First-principles data

(100)-oriented silicon with 10.2 × 10¹⁴ chlorine atoms/cm² added to its bare p(2×2) asymmetric-dimer surface, one impact of a neutral 15 eV Ar atom, incident along the normal, aimed at a point 0.1 Å from the middle of the widest gap between the top atoms, trajectory axis 0.29 Å from Cl sitting 1.1 Å below the top and 0.60 Å from Si sitting 3.0 Å below the top, slab temperature 0 K, depth below the host's uppermost atom (above it counts as negative) by r2SCAN molecular dynamics (remark: one trajectory, not a mean) → rise in potential energy 89.6 fs into the simulation 8.71 eV, rise in potential energy 128.6 fs into the simulation 10.18 eV, rise in potential energy 206.6 fs into the simulation 8.35 eV, rise in potential energy 284.6 fs into the simulation 8.07 eV, rise in potential energy 323.6 fs into the simulation 7.78 eV, rise in potential energy 407.6 fs into the simulation 6.47 eV